InGaZnO$_4$ (amorphous, quench rate = 3 K/ps), O atom (bonded to 1 In, 1 Ga and 1 Zn at 1.83 to 2.10 Å) (the higher in coupling of 2 such), undefected host, quenched structure no. 1; LAK on r²SCAN geometries (remark: such values missed their lab check; a learned potential made the glass); ¹⁷O quadrupole coupling constant (C_Q): 4.57 MHz